With rev-vdW-DF2, we obtain for NH2 adsorbed on Ir(111) precovered with 2.5 Me-amd per nm² (1.61 nm² cell, Me-amd: N,N'-dimethylacetamidinate) (remark: this method missed its lab check on clean surfaces; the clean surface's cell may differ in width) an adsorption energy relative to that on the clean surface (positive = destabilized) of 0.34 eV.
With transition-state theory on r²SCAN+rVV10, we obtain for Al/m-ZrO2(-111) (single adatom, clean surface) (remark: this method missed its lab check on barriers) a hopping rate per path in the second easiest direction at 25 °C of 2.2e-05 s⁻¹, a hopping rate per path in the second easiest direction at 100 °C of 0.081 s⁻¹, a hopping rate per path in the second easiest direction at 250 °C of 940 s⁻¹ and a hopping rate per path in the second easiest direction at 400 °C of 170000 s⁻¹.
Calculations on an interstitial Au solute atom in hydrogen-containing amorphous silicon nitride (SiN:H, 20% H) (q = +1, mean over supercells) with PBEsol on r²SCAN geometries (remark: not checked against measurements; the glass is a bond-switching model; the guest binds to a flaw of the glass in some cells) yield a ΔE‡ for 10 Å migration from the lowest-energy site of 2.19 eV.
With HSE, we obtain for a Re_Al center in sapphire (Al2O3) (charge +2, spin 1, about C1 symmetry, nucleus: O with 3 Al at 1.88 to 2.05 Å and 1 Re at 1.95 Å, 1.95 Å from the atom with the most spin) a smallest-magnitude principal value of the ¹⁷O hyperfine tensor of -7.00 MHz, an intermediate-magnitude principal value of the ¹⁷O hyperfine tensor of 7.42 MHz, a ¹⁷O A-tensor eigenvalue of largest magnitude of -10.1 MHz and a core contribution to the ¹⁷O Fermi contact term of 6.78 MHz.
With HISS, we obtain for an interstitial H atom near the interface of a HfO2 layer on Ge(001) (1.2 Å into the Ge from interface 2, the lower (001) face of Ge against HfO2, bonded to 1 O at charge +1, bonded to 1 O at charge -1) (remark: one site in one model; includes a wider rearrangement of the stack; the H stays a proton, with its electrons on the stack's own atoms; its depth differs with its charge; the same calculation in HSE06 missed its lab check) an effective correlation energy U for defect charge q = 0 of -0.54 eV.
Calculations on a Zn atom (bonded to 5 O; 3.57 Å from the defect) at interstitial H (charge -1; as H on metal; nearest metals Zn at 1.6 Å, Zn at 1.7 Å, In at 3.1 Å, In at 3.4 Å and Zn at 3.4 Å) in amorphous 5:1:6 indium-gallium-zinc oxide with HSE06 on r²SCAN geometries (remark: such values missed their lab check; a learned potential made the glass; usually not the lowest form at this charge; includes a lasting rearrangement of the glass) yield a ⁶⁷Zn quadrupole coupling C_Q (eQV_zz/h) of -24.9 MHz.
Calculations on the gas-phase abstraction Ir(EtCp)(CO)2 + Cl → Ir(cyclo[C(CH2CH2)CHCHCHCH])(CO)2 + HCl with PW6B95-D3(BJ)//ωB97X-D3(BJ) (remark: the same calculation in ωB97M-V missed its lab check on activation energies; the saddle lies below the separated products) yield an enthalpy of activation at 298 K (doublet pathway, from separated reactants) of -24.2 kJ mol⁻¹.
With HSE06 on r²SCAN geometries, we obtain for an O atom (bonded to 3 Ga; 2.02 Å from the defect) at interstitial H (charge +1; as a hydroxyl; nearest metals Ga at 2.4 Å, Ga at 2.5 Å, Ga at 2.7 Å, Ga at 2.7 Å and In at 3.5 Å) in amorphous In-Ga-O with In:Ga = 1:5 (remark: such values missed their lab check; a learned potential made the glass; includes a lasting rearrangement of the glass) a ¹⁷O QCC (C_Q) of 4.97 MHz.